Simulation summary

optB88-vdW on rev-vdW-DF2 geometries gives an ordered monolayer of the phosphonic acid C6H7O3P (R-PO(OH)2 → RPO3* + H2, R = phenyl) on bare Cu(111) surface (4.55 × 10¹⁴ molecules/cm², 2 per cell) (remark: this kind of calculation missed its lab check; such changes were mostly too negative; noisy by about 0.05 eV) a work function difference (coated minus uncoated) of -1.21 eV.